Simulation summary

At the G₀W₀@r2SCAN + r2SCAN relaxation energies level, a W-on-In substitution in InAl7N8 [Cm, no. 8] (ordered alloy) (remark: spin-orbit coupling matters here, and is left out; less sure for a partly filled d or f shell; an unsure finite-size correction; the host's gap may be too narrow; not converged with the cell's size; not checked against measurements) shows a (3+/2+) thermodynamic transition level above the valence band edge of 1.87 eV.
At the DD-RSH-CAM level, a Sb-on-Zn substitution in zinc telluride [F-43m, no. 216] (remark: spin-orbit coupling matters here, and is left out) shows a (+/0) thermodynamic transition level above the valence band edge of 1.48 eV, a (+/0) thermodynamic transition level below the conduction band edge of 1.33 eV, a (0/-) thermodynamic transition level above the valence band edge of 1.94 eV and a (0/-) thermodynamic transition level below the conduction band edge of 0.87 eV.